Calculated properties

Compound; Space group; Functional; Result
NaAlMo2O8 (sodium aluminum molybdate); #15; r2SCAN meta-GGA; "elastic stiffness constant C11 145 GPa; elastic stiffness constant C12 40.6 GPa; elastic stiffness constant C13 26.4 GPa; elastic stiffness constant C22 65.5 GPa; elastic stiffness constant C23 33.6 GPa; elastic stiffness constant C33 44.4 GPa"
Sr4Ag5Zn2 intermetallic; #10; r2SCAN meta-GGA; "average Bader volume per Sr atom 21.2 Å3; average Bader volume per Ag atom 31.9 Å3; average Bader volume per Zn atom 25.7 Å3"